Computed values

1. VWMo2Se5Te3 (Pm, No. 6): rev-vdW-DF2 N(E) within ~0.4 eV of EF 0.463 states/eV per atom, ΔH_mix relative to Mo3VSe5Te3 (Pm) and W3VSe5Te3 (Pm) -3.454 meV atom⁻¹